low-density a-InGaZnO₄ (ρ = 5.24 g/cm³), 11 non-hydroxyl O atoms (those within 4 Å of the defect) at interstitial H (charge -1; as a hydroxyl; nearest metals Zn at 2.4 Å, Ga at 2.6 Å, In at 2.6 Å, In at 2.7 Å and Ga at 2.9 Å); DFT (r2SCAN) (remark: not checked against measurements; a learned potential made the glass; metals trap two of the electrons, and in HSE06 such forms are almost never as stable as charge +1; without the cell's charged background, about 0.2 eV higher per unit of positive charge); mean initial-state O 1s binding-energy shift (relative to the same atoms without the defect): 0.06 eV